1. hydroxylated α-cristobalite SiO₂(101) (single silanols, 4.9 OH/nm²), band of the Si-O stretch of OH bonded to Si (mixed with the bend of OH bonded to Si; motion of the slab's own bonds; the lower in wavenumber of 2 such; one mode per cell) at the reacting site before the step Zr-O-H* + HfCl4 → Zr-O-HfCl3* + HCl (earlier: ZrCl4 binds at O-H and loses Cl as HCl, then H2O replaces the grafted group's Cl with OH, releasing HCl (three times)), simulation cell of 1.6 nm²: rev-vdW-DF2 (remark: such values missed their lab check in r2SCAN+rVV10) harmonic wavenumber 868 cm-1
2. OH-covered monoclinic HfO₂(1̄11) (2.3 terminal OH nm⁻², 2.3 bridging OH nm⁻²), band of the C-C stretch of CH3 bonded to C (one mode per cell) at the reacting site after the step O-H* + ZnEt2 → O-ZnEt* + C2H6, simulation cell of 1.3 nm²: GGA-PBEsol (remark: such values missed their lab check in r2SCAN+rVV10; the product may have lower forms) harmonic wavenumber 1001 cm-1
3. 2H-WSe₂, H in an interstitial position next to a substitutional Re impurity at the W site (Hᵢ–Re(W)), 2H polytype, at the measured lattice, charge 0, C2v symmetry, local vibrational mode: the 2nd highest of 3: GGA-PBEsol harmonic wavenumber 1219 cm-1
4. β-Si₃N₄(0001) covered with NH₂ (6.0 nm⁻²) and NH (6.0 nm⁻²), band of the N-H stretch of NH bonded to two Si (one mode per cell) at the reacting site after the step N-H* + Hf(OMe)4 → N-Hf(OMe)3* + MeOH, simulation cell of 1.5 nm²: rev-vdW-DF2 (remark: such values missed their lab check in r2SCAN+rVV10; the product may have lower forms) harmonic wavenumber 3402 cm-1
5. 3C-SiC (F-43m), Al on Si's site next to B on Si's site, 3C polytype, charge -1, Cs symmetry, local vibrational mode: the 2nd highest of 2, mainly a stretch of C-B, in a phonon gap: r²SCAN (remark: its lab check passed, but had no case like this) harmonic wavenumber 693 cm-1, harmonic vibrational frequency with the defect's ¹¹B replaced by ¹⁰B 700 cm-1, ω_harm (one ¹²C → ¹³C, 1.74 Å from defect B) 678 cm-1
6. Si(100)-(2×1) with the dangling bond of each dimer atom saturated by H, band of the rock of CH3 bonded to C (the lower in wavenumber of 2 such; 2 modes per cell) at the reacting site after the step Si-H* + Hf(MeCp)2Me(OMe) → Si-Hf(MeCp)2(OMe)* + CH4, simulation cell of 1.2 nm²: rev-vdW-DF2 (remark: the product may have lower forms) intensity-weighted average harmonic wavenumber 964 cm-1
7. zinc-blende InP (F-43m), O on P's site, charge +1, Td symmetry, local vibrational mode: the only one, 3-fold degenerate, in a phonon gap: r²SCAN (remark: its lab check passed, but had no case like this) harmonic wavenumber 258 cm-1, harmonic mode frequency ω (64-site supercell, Brillouin zone sampled at one point) 256 cm-1, harmonic vibrational frequency with ¹⁸O substituted for ¹⁶O at the defect O atom 247 cm-1
8. hydroxyl-terminated α-Al₂O₃(0001) (15.3 μ-OH/nm²), loss peak (mostly the umbrella of CH3 bonded to Si) in the infrared difference spectrum (after less before, reacting groups only, field normal to the surface, 20 cm-1 line width) of the step O-SiMe3* + Al2Me6 → O-Al2Me5* + SiMe4 (earlier: SiMe3(NMe2) binds at O-H and loses NMe2 as HNMe2), simulation cell of 1.4 nm²: r²SCAN+rVV10 (remark: such values missed their lab check in r2SCAN+rVV10; the product may have lower forms) harmonic wavenumber 1256 cm-1
9. hexagonal La2O3 (P-3m1), Al on La's site next to Hf on La's site, charge -1, C1 symmetry, local vibrational mode: the 2nd highest of 4 found about its light atoms: HSE06 at r²SCAN's lattice (remark: its lab check passed, but had no case like this) harmonic wavenumber 684 cm-1
10. clean Ru(0001) surface, band of the bend of CH bonded to two C and Ru (the 6th highest in wavenumber of 7 such; 3 modes per cell) at the reacting site after the step C5H5* → C5H4* + H* (earlier: Cp is adsorbed alone), simulation cell of 1.0 nm²: rev-vdW-DF2 (remark: such values missed their lab check in r2SCAN+rVV10; the product may have lower forms) intensity-weighted average harmonic wavenumber 740 cm-1
11. wurtzite GaN (P6₃mc, hexagonal), Ga self-interstitial next to a substitutional P impurity at the N site (Gaᵢ–P(N)), charge +3, Cs symmetry, local vibrational mode: the 2nd highest of 3, in a phonon gap: r²SCAN (remark: its lab check passed, but had no case like this) harmonic wavenumber 441 cm-1
12. clean W(110) surface, band of the rock of CH3 bonded to Si and W (the lower in wavenumber of 2 such; 3 modes per cell) at the reacting site after the step SiMe3(NMe2) → SiMe3* + NMe2*, simulation cell of 1.1 nm²: rev-vdW-DF2 (remark: such values missed their lab check in r2SCAN+rVV10; the product may have lower forms) intensity-weighted average harmonic wavenumber 733 cm-1
13. cubic Y2O3 (Ia-3), Zr on Y's site next to interstitial O, charge -2, C1 symmetry, local vibrational mode: the 2nd highest of 2: r²SCAN (remark: its lab check passed, but had no case like this; may lie within the host's longitudinal optical band) harmonic wavenumber 629 cm-1, harmonic vibrational frequency with ¹⁸O substituted for ¹⁶O at the defect O atom 627 cm-1
14. bare Al(111), band of the symmetric C-H stretch of CH3 bonded to Si (2 modes per cell) at the reacting site after the step SiMe3* → SiMe2* + Me* (earlier: SiMe3(NMe2) dissociates at its bond to NMe2), 1.1 nm² cell: r²SCAN+rVV10 (remark: such values missed their lab check in r2SCAN+rVV10; the product may have lower forms) intensity-weighted average harmonic wavenumber 2989 cm-1, anharmonic wavenumber estimated from a Morse potential 2858 cm-1, harmonic frequency with H replaced by D 2145 cm-1
15. clean Mo(110) surface, band of the Mo-O stretch of O bonded to C and three Mo (mixed with the skeletal bend at Mo bonded to 10 Mo and O; the lower in wavenumber of 2 such; one mode per cell) at the reacting site before the step OMe* → O* + CH3* (earlier: OMe is adsorbed alone), simulation cell of 1.1 nm²: GGA-PBEsol (remark: such values missed their lab check in r2SCAN+rVV10) harmonic wavenumber 319 cm-1
16. otherwise Cl-passivated Ge(001)-(2×1) surface, gain peak (mostly the symmetric Si-H stretch of SiH3 bonded to Ge) in the infrared difference spectrum (after less before, reacting groups only, field normal to the surface, 20 cm-1 line width) of the step SiH4(g) → SiH3* + H* (at the two atoms of one dimer (bare Ge and bare Ge)), simulation cell of 2.6 nm²: r²SCAN+rVV10 (remark: the product may have lower forms) harmonic wavenumber 2224 cm-1